formula; space group; system; method; remark; result
K2C3O3N3H; Cmcm; -; DFT (r2SCAN); -; "E_above_hull 0.0 meV per atom; energy of cohesion 5.17 eV atom⁻¹; D_calc 2.30 g cm⁻³"
TaRhSn; F-43m; -; DFT (r2SCAN); -; specific heat cv at 298 K 0.176 kJ/(kg K)
triclinic TeSe3O; P1; -; r²SCAN and r²SCAN+rVV10; -; "largest linear electro-optic coefficient 19.1 pm/V; maximum electro-optic figure of merit n³r 583 pm/V; highest n³r normalized by the relative permittivity in the field direction 24.0 pm/V"
Sr2BiInSe5; Cmc21; -; r²SCAN+rVV10; -; "Ps 27.3 μC/cm²; barrier height for polarisation switching, upper bound 119 meV per atom; upper bound to the double-well depth of the polar distortion 119 meV per atom; intrinsic coercive field Ec (upper bound) 63.8 MV/cm; E_nonpolar − E_polar 119 meV per atom"
hexagonal DyCdGa; P-62m; -; hybrid DFT (HSE06); -; "thermopower of the undoped material at 300 K assuming DOS-proportional scattering 2 μV K⁻¹; thermopower of the undoped material at 600 K assuming DOS-proportional scattering 5 μV K⁻¹; thermopower of the undoped material at 900 K assuming DOS-proportional scattering 5 μV K⁻¹"
orthorhombic GaF3; Cmcm; -; DFT (r2SCAN); -; total (electronic + ionic) dielectric constant 5
rhombohedral Li8TaNb7O24; R3; -; DFT (r2SCAN); -; "C11 211 GPa; C12 61.5 GPa; C13 71.2 GPa; C33 247 GPa; C44 63.5 GPa; C14 -9.2 GPa"
vacancy-ordered double perovskite Rb2PdCl6; -; -; r²SCAN+rVV10 and r²SCAN; -; "wavenumber of the most intense infrared band 341 cm^-1; integrated intensity of the strongest infrared absorption band 365 km/mol; total IR intensity 530 km/mol; highest polar LO phonon frequency 352 cm^-1"
monoclinic SbTeI; C2/m; -; HSE06+SOC; -; "thermopower of the undoped material at 600 K assuming DOS-proportional scattering -839 μV K⁻¹; thermopower of the undoped material at 900 K assuming DOS-proportional scattering -568 μV K⁻¹"
trigonal Ag2FeGaO4; P-3m1; T/K = 300; r²SCAN+U; -; "lattice thermal conductivity 22 W/m·K; monoisotopic lattice thermal conductivity 22 W/m·K; κph with boundary scattering for 100 nm grains 13 W/m·K; lattice contribution to the thermal diffusivity 8.0 mm²/s; volumetric specific heat at constant volume 2.72 MJ/(m³ K); anharmonic phonon line width in % of frequency (heat-capacity-weighted average) 1.6"
tetragonal Sr2TeF2; I4/mmm; T/K = 600; DFT (r2SCAN); -; "median phonon mean free path for heat conduction 6.6 nm; v_median of heat-carrying phonons 2.2 km/s; median relaxation time τ of the heat carriers 3.0 ps"
rhombohedral Zr5Ga2C3; R-3m; -; DFT (r2SCAN); -; "298 K rms displacement ⟨u_c²⟩^(1/2) of zirconium atoms 0.060 Å; rms displacement of Zr perpendicular to c at 298 K 0.054 Å; 298 K rms displacement ⟨u_c²⟩^(1/2) of gallium atoms 0.063 Å; rms displacement of Ga perpendicular to c at 298 K 0.160 Å; 298 K rms displacement ⟨u_c²⟩^(1/2) of carbon atoms 0.071 Å; rms displacement of C perpendicular to c at 298 K 0.062 Å"
tetragonal CsYSe4; P4/nbm; T/K = 600; r²SCAN+rVV10; -; "third-order force as a percentage of the second-order force for classical thermal displacements 29; percentage contribution of four-phonon processes to the scattering of heat-carrying phonons 12; percentage of lattice thermal conductivity from wave-like tunnelling 17"
orthorhombic MoO3; Pna21; -; DFT (r2SCAN); -; "Mo phonon band center 282 cm^-1; O phonon band center 449 cm^-1"
LaBi3S6; P21/m; at 300 K; r²SCAN+rVV10; -; "intragrain lattice thermal conductivity along a for a grain size of 100 nm 0.79 W/m·K; κL along b in a single 100 nm grain 2.0 W/m·K; c-axis lattice thermal conductivity of a single 100 nm grain 0.66 W/m·K"
rhombohedral RbNa2SmI6; R3; -; DFT (r2SCAN); -; "rms displacement of Na along one axis at 0 K 8.1 pm; rms displacement of Na along one axis at 300 K 20.5 pm; rms displacement of Rb along one axis at 0 K 6.4 pm; rms displacement of Rb along one axis at 300 K 24.9 pm; rms displacement of I along one axis at 0 K 5.5 pm; rms displacement of I along one axis at 300 K 21.6 pm"
YAgCr2O8; I-4m2; -; DFT (r2SCAN); without LO-TO splitting; top zone-centre optical mode 936 cm^-1
monoclinic Sr(BrO3)2·H2O; C2/c; mobile electrons; HSE06+SOC; -; "Seebeck coefficient α for a doping density of 1e+18/cm³ at 600 K -704 μV K⁻¹; Seebeck coefficient α for a doping density of 1e+19/cm³ at 600 K -506 μV K⁻¹; Seebeck coefficient α for a doping density of 1e+20/cm³ at 600 K -308 μV K⁻¹; Seebeck coefficient α for a doping density of 1e+21/cm³ at 600 K -121 μV K⁻¹"
rhombohedral Ca2Pd3O8; R-3m; -; DFT (r2SCAN); -; "single-axis rms displacement u_rms (Ca, 298 K) 0.078 Å; single-axis rms displacement u_rms (Pd, 298 K) 0.062 Å; single-axis rms displacement u_rms (O, 298 K) 0.079 Å"
monoclinic Cu2Al2SeS3; C2; hole carriers; HSE06+SOC; -; "maximum S²σ/τ at 300 K 15 ×10¹⁰ W/(m K² s); maximum S²σ/τ at 600 K 43 ×10¹⁰ W/(m K² s); maximum S²σ/τ at 900 K 63 ×10¹⁰ W/(m K² s)"
tetragonal TaO2; I41/a; -; DFT (r2SCAN); -; heat of formation -2.9 eV atom⁻¹
trigonal BiCrTeO6; P-31c; T/K = 600; r²SCAN+U; -; "phonon frequency below which 50% of the heat is carried for a grain size of 100 nm 89 cm^-1; phonon frequency below which 90% of the heat is carried for a grain size of 100 nm 364 cm^-1"
orthorhombic LaFeSi2; Cmcm; -; DFT (r2SCAN); In frozen waves, with the same functional and other k-points, the mode nearest to the one at 158 cm⁻¹ lies at 147, so that frequency is doubtful; "percentage change in lattice constant a for a volume change of 1% 0.34; relative change in lattice constant b (%) for a volume expansion of 1% 0.36; percent change in lattice parameter c per 1% change in volume 0.30"
perovskite KZnF3; -; hole carriers; r²SCAN+SOC; -; "Seebeck coefficient α for a doping density of 1e+18/cm³ at 300 K 723 μV K⁻¹; Seebeck coefficient α for a doping density of 1e+19/cm³ at 300 K 524 μV K⁻¹; Seebeck coefficient α for a doping density of 1e+20/cm³ at 300 K 326 μV K⁻¹; Seebeck coefficient α for a doping density of 1e+21/cm³ at 300 K 130 μV K⁻¹"
O1-NiO2; P-3m1; hole carriers; r²SCAN+U+SOC; The undoped crystal's own electrons and holes change the coefficient by 10 μV/K or more up to 10¹⁸ per cm³ at 900 K, and the second set's often at heavier doping and lower temperature too. Those values hang on the gap, and on giving electrons and holes the same relaxation time. HSE06 gives these bands a gap of 2.49 eV; "Seebeck coefficient α for a doping density of 1e+18/cm³ at 300 K 777 μV K⁻¹; Seebeck coefficient α for a doping density of 1e+19/cm³ at 300 K 579 μV K⁻¹; Seebeck coefficient α for a doping density of 1e+20/cm³ at 300 K 381 μV K⁻¹; Seebeck coefficient α for a doping density of 1e+21/cm³ at 300 K 185 μV K⁻¹"
monoclinic Sr2DyRuO6; P21/c; T/K = 300; DFT (r2SCAN); -; "third-order force as a percentage of the second-order force for classical thermal displacements 15; percentage contribution of four-phonon processes to the scattering of heat-carrying phonons 9; percentage of lattice thermal conductivity from wave-like tunnelling 13"
rhombohedral SrAg6F8; R-3; -; DFT (r2SCAN); -; "Fröhlich α (electrons) 3.39; electron polaron binding energy 106 meV; electron-polaron mass m_pol 1.3 m0; average LO phonon energy 30 meV"
orthorhombic Fe3Co; Cmmm; -; DFT (r2SCAN); without LO-TO splitting; top zone-centre optical mode 317 cm^-1
orthorhombic CuScZrS4; Imma; -; r²SCAN+SOC; The undoped crystal's own electrons and holes change the coefficient by 10 μV/K or more up to 10¹⁹ per cm³ at 300 K, up to 10²⁰ at 600 K and up to 10²⁰ at 900 K, and the second set's often at heavier doping and lower temperature too. Those values, of which some even have their sign reversed, hang on the gap, and on giving electrons and holes the same relaxation time. r2SCAN usually makes a gap too narrow. HSE06 gives these bands a gap of 0.74 eV; "intrinsic c-axis conductivity per unit relaxation time (σc/τ) at T = 300 K 0.21 ×10¹⁸ per Ω m s; intrinsic c-axis conductivity per unit relaxation time (σc/τ) at T = 600 K 1.2 ×10¹⁸ per Ω m s; intrinsic c-axis conductivity per unit relaxation time (σc/τ) at T = 900 K 2.7 ×10¹⁸ per Ω m s"
Sr2ZnAsP; Cmc21; -; r²SCAN+SOC; -; "undoped electrical conductivity over relaxation time at 600 K 6.1e-05 ×10¹⁸ per Ω m s; undoped electrical conductivity over relaxation time at 900 K 0.0047 ×10¹⁸ per Ω m s"
P2S3; Pmn21; -; r²SCAN+rVV10; -; specific heat cv at 298 K 0.668 kJ/(kg K)
orthorhombic LiAg3O2; Ibam; hole carriers; r²SCAN+SOC; The undoped crystal's own electrons and holes change the coefficient by 10 μV/K or more up to 10¹⁸ per cm³ at 900 K, and the second set's often at heavier doping and lower temperature too. Those values hang on the gap, and on giving electrons and holes the same relaxation time. r2SCAN usually makes a gap too narrow. HSE06 gives these bands a gap of 1.83 eV; "Seebeck coefficient α for a doping density of 1e+18/cm³ at 900 K 504 μV K⁻¹; Seebeck coefficient α for a doping density of 1e+19/cm³ at 900 K 528 μV K⁻¹; Seebeck coefficient α for a doping density of 1e+20/cm³ at 900 K 339 μV K⁻¹; Seebeck coefficient α for a doping density of 1e+21/cm³ at 900 K 176 μV K⁻¹"